When InSb2Te4 [#166] is calculated with r²SCAN+rVV10, the magnetic moment is 0.00 μB/atom.
We ran r²SCAN+rVV10 on HgZn6Ga2S9Cl2 [#44] and found that its magnetic moment is 0.00 μB/atom.